{"compound": "MnCs2GeCl6", "space_group": "Fm-3m", "method": "r²SCAN+U+rVV10", "Cs 5p PDOS per atom integrated over occupied states": 6.0, "centroid of the occupied Cs 5p PDOS (E_VBM = 0) [eV]": -7.17, "Mn 3d PDOS per atom integrated over occupied states": 5.2, "centroid of the occupied Mn 3d PDOS (E_VBM = 0) [eV]": -3.41, "Ge 4s PDOS per atom integrated over occupied states": 1.9, "centroid of the occupied Ge 4s PDOS (E_VBM = 0) [eV]": -6.00}
{"compound": "copper platinum fluoride CuPt2F12", "space_group": "P-1", "method": "r²SCAN+U+rVV10", "nearest-neighbour bond length d(Pt–F) [Å]": 1.86, "nearest-neighbour bond length d(Cu–F) [Å]": 1.89}